## Cd₃Hg₂SeTe₄ (No. 160)
PET-OMat-S (machine-learned potential) results
B_0: 34 GPa

## Mg₂NiZn₃ (No. 166)
DFT-PBEsol results
B_0: 93 GPa